DFT results

Compound, Symmetry, Method, Formation energy from the elements [eV/atom]
C₃₆H₁₂F₄N₄, No. 2, r²SCAN+rVV10, -0.01
Zr2Co3, Cmce, r²SCAN, -0.19
AsFeGeO, No. 26, r²SCAN, -0.36
CaGa₁₁Pd, No. 12, r²SCAN, -0.14
CoF₄Tl, No. 15, r²SCAN+U, -2.14
RuY₂Zn, No. 123, r²SCAN, -0.40
Ga₁₂PtTb₄, No. 229, r²SCAN, -0.69
CuSiTa, No. 62, r²SCAN, -0.42
Rh2TiIn, P4/mmm, r²SCAN, -0.73
1T-CCl₂Sc₂, -, r²SCAN+rVV10, -1.88
Ge₂O₆V, No. 15, r²SCAN+U, -2.01
O₆PtRhSb, No. 163, r²SCAN, -0.99
Ac₃NOSe₂, No. 12, r²SCAN+rVV10, -2.53
Fe₂NbTi, No. 123, r²SCAN, -0.07
AsCrMn, No. 216, r²SCAN, -0.19
CsKTi2Br8, P-1, r²SCAN+U+rVV10, -1.56